DFT results

At the HSE06 (partly with r2SCAN force constants) + T-matrix and Boltzmann transport level, Cl incorporated on the P sublattice (ClP) in InP (neutral, off-site Cl, vacancy–interstitial-like, defect concentration 1×10²⁰ cm⁻³) (remark: the same calculation in r2SCAN missed its lab check; rough, as an atom is too loosely held to be harmonic) shows a mean defect-induced phonon scattering rate at 0.5 THz of 0.97 ns⁻¹, a mean defect-induced phonon scattering rate at 1 THz of 98 ns⁻¹, a mean defect-induced phonon scattering rate at 1.5 THz of 140 ns⁻¹, a mean defect-induced phonon scattering rate at 2 THz of 68 ns⁻¹ and a mean defect-induced phonon scattering rate at 3 THz of 64 ns⁻¹.

At the PBE0-D3(BJ)/SMD//B3LYP-D4 level, the aqueous cleavage of the Si-N bond of SiF3-NHSiH3 (a cluster model of silicon nitride) by H3PO4 (2 further explicit waters, etchant at 1 mol/L, associative path) (remark: this method missed its lab check; the change with temperature is unreliable; rough, as its top isn't a saddle; ωB97M-V's Si-N barriers are far below those from measured etch rates) shows a per-bond log10 TST rate (rate in s⁻¹) for 1 M etchant at T = 80 °C of 7.0 and a per-bond log10 TST rate (rate in s⁻¹) for 1 M etchant at T = 160 °C of 6.5.

According to PBEsol, Cl substituting for Si at the coincidence interface of tetragonal MoSi2(110) with N-terminated WC-type TaN(0001) (one solute per 0.71 nm² of interface, lattice-matched at 4:9 surface cells with a 0.1° twist, mismatch strain of 2.8% and 2.5% taken up by TaN) (remark: the same calculation in r2SCAN missed its lab check; an idealized interface, with no sites tried inside the TaN; the fracture surfaces are metastable) has a change in ideal work of separation per segregant atom, Rice-Wang thermodynamic model, segregant on the TaN fracture surface (negative if embrittling) of -2.25 eV.

At the r2SCAN+rVV10 level, the band of the antisymmetric deformation of GeH3 bonded to Ir (2 modes per cell) at the reacting site after the step GeH4 → GeH3* + H* on Ir(111) (clean) (1.0 nm² per periodic cell) (remark: such values missed their lab check in r2SCAN+rVV10; the product may have lower forms) shows an intensity-weighted centroid of the harmonic frequencies of 859 cm-1 and a vibrational wavenumber in the harmonic approximation with hydrogen exchanged for deuterium of 611 cm-1.